C4 Hf1 Ta3 (No. 65) by PBEsol → incompressibility 322 GPa
D03 Fe3Co by r2SCAN → incompressibility 202 GPa
Y8P3S4 (C2/m) by r2SCAN → incompressibility 88 GPa
Al3 Ru2 (No. 139) by r2SCAN+rVV10 → incompressibility 199 GPa
perovskite NdRhO3 (Pnma) by r2SCAN → incompressibility 201 GPa
chalcopyrite ZnSnAs2 (No. 122) by r2SCAN → incompressibility 62 GPa
anti-Ruddlesden–Popper Ca4As2O (I4/mmm) by r2SCAN+rVV10 → incompressibility 64 GPa
marcasite-type RuTe2 by r2SCAN → incompressibility 115 GPa
ilmenite CoTiO3 by r2SCAN+U → incompressibility 194 GPa
B4 Cr1 Sm1 (No. 55) by r2SCAN → incompressibility 198 GPa
Au3 In1 (No. 59) by PBEsol → incompressibility 142 GPa
Cu2 Ge1 Li1 (No. 225) by r2SCAN → incompressibility 103 GPa
Be1 Cu2 S4 Sn1 (No. 82) by r2SCAN+rVV10 → incompressibility 86 GPa
In3GaO6 (R3) by r2SCAN → incompressibility 186 GPa
Ga3 La1 Sr1 (No. 63) by r2SCAN → incompressibility 50 GPa
B6 Ta2 Tm1 (No. 191) by r2SCAN → incompressibility 268 GPa